First-principles data

We ran PBEsol on the 180° domain wall on (110) in polar orthorhombic (Pca21) ZrO2 (with the tetragonal pattern reversed and the polar layers in register) (remark: not checked against measurements) and found that its EDW is 154.2 mJ/m², its barrier for rigid one-step wall motion, O staying in its cation tetrahedron is 489.5 mJ/m² and its difference in polarization between the two sides of the wall, O staying in its cation tetrahedron is 108.8 μC cm⁻². We ran PBEsol on the 180° polarization domain wall on the (100) plane of orthorhombic HfO2 (space group No. 29, Pca2_1) (with the tetragonal pattern reversed and the polar layers in register, at +1% biaxial strain across the polar axis) (remark: not checked against measurements) and found that its EDW is 304.1 mJ/m², its Eb for moving the whole wall by one step via oxygen crossing the cation plane is 21.6 mJ/m² and its polarization step across the DW, with oxygen crossing the cation plane is 137.5 μC cm⁻². We ran PBEsol on the 180° polarization domain wall on the (110) plane of orthorhombic Hf0.5Zr0.5O2 (space group No. 29, Pca2_1) (with the tetragonal pattern reversed and the polar layers shifted by half a cell, cations ordered in planes that alternate along c) (remark: not checked against measurements) and found that its EDW is 711.6 mJ/m², its barrier for rigid one-step wall motion, O staying in its cation tetrahedron is 143.5 mJ/m² and its difference in polarization between the two sides of the wall, O staying in its cation tetrahedron is 108.8 μC cm⁻². When the 180° DW on (31-40) in wurtzite-type ZnO (IDB*, kink density 1 per 3.5 cells, wall displacement via kink migration) is calculated with r²SCAN+rVV10 (remark: not checked against measurements), the EDW is 204.5 mJ/m², the domain-wall motion barrier per unit wall area is 65.0 mJ/m², the critical electric field for barrier-free rigid-wall translation at 0 K is 17 MV/cm and the polarization difference across the domain wall is 170.3 μC cm⁻².